Computed values

monoclinic FeSiN2 [Cc]; DFT (r2SCAN); rigidity modulus 105 GPa; Young's modulus E 270 GPa
monoclinic La3WO7 [P21/m]; r2SCAN+U; mass of O2 liberated in step 1 per unit mass of starting material 2.2 %
ScBeAlC2 [P3m1]; hybrid DFT (HSE06); calculated bandgap 1.0 eV
orthorhombic NbVO5 [Pnma]; DFT (r2SCAN); ΔHf -2.7 eV/atom
Ba2Al2Se5 [Pbca], (100) surface; r2SCAN+rVV10; surface formation energy 0.5 J/m^2
Sm18Si4As17 [R-3m]; DFT (r2SCAN); compression modulus 79 GPa
tetragonal Zr2Pt2InSb [P-4m2]; DFT (r2SCAN); net spin moment 0.0 Bohr magnetons per atom
triclinic CdGe15F32 [P1]; r2SCAN+D4; net spin moment 0.0 Bohr magnetons per atom
orthorhombic NiCrO4 [Cmcm], (112) surface plane; DFT (r2SCAN); surface formation energy 0.6 J/m^2
orthorhombic MnMoTeO6 [P21212], V_Mo⁰; r2SCAN+U+rVV10; vacancy-induced change in total magnetic moment 0.00 μ_B
tetragonal Ba2Sr2O(O2)3 [P4/mmm]; r2SCAN+rVV10; ΔHf -2.3 eV/atom
Ti2BiAs [P63/mmc], (10-10) surface; the study of adsorption in HSE06+D4 (starting from r2SCAN's structures); ΔE_Cl* (HSE06+D4) -1.66 eV
orthorhombic RbFeO3 [Pnma]; r2SCAN+U; ΔHf -1.2 eV/atom
Sc3As5O12 [I-43m]; DFT (r2SCAN); volume 13 A^3/atom
K4Sc14Se21 [C2/m]; DFT (r2SCAN); D_calc 4.03 g/cm³; formation energy ΔEcp relative to the most competing phases 23 meV per atom; cohesive energy per atom 4.80 eV/atom; N(EF) 0.29 per eV per atom
trigonal AlHf3N5 [P-31m], (11-20) surface plane; DFT (r2SCAN); surface formation energy 1.4 J/m^2
tetragonal Co5Rh16Ge7 [P4/mmm]; DFT (r2SCAN); ΔHf -0.3 eV/atom
Pb2GaTaO6 [R3], (01-12) surface; DFT (r2SCAN); surface formation energy 0.9 J/m^2
RuAsP [P212121]; DFT (r2SCAN); calculated minimum direct band gap 0.99 eV
tetragonal CaSnAs [P4/nmm]; r2SCAN+rVV10; rigidity modulus 28 GPa; Young's modulus E 71 GPa
triclinic GdIn7TeSe19 [P1]; r2SCAN+rVV10; compression modulus 17 GPa
triclinic YBiSc2(BO3)4 [P1]; hybrid DFT (HSE06); calculated bandgap 5.4 eV
tetragonal Ta4Ni2Rh3Ir7 [P-4m2], (112) surface plane, spin-restricted; DFT (r2SCAN); surface formation energy 3.0 J/m^2
trigonal CsNbTeO6 [P312], (0001) surface plane; DFT (r2SCAN); surface formation energy 0.3 J/m^2